{"formula": "cubic perovskite STO", "case": "Ga-for-Ti substitution, 1 in 8", "xc": "r2SCAN", "a-axis length [Å]": 3.907, "mean dopant-site bond length (CN = 6) [Å]": 1.978, "per-atom volume change ΔV/V0 [%]": 0.009}
{"formula": "B2 IrAl", "sg": "Pm-3m", "xc": "LDA", "a-axis length [Å]": 2.978, "volumetric mass density [g/cm^3]": 13.78, "⟨dNN⟩ [Å]": 2.579, "minimum distance between any two atoms [Å]": 2.579, "experimental value": "a = 2.983 Å (CsCl type), density 13.709 g/cm³ (X-ray)"}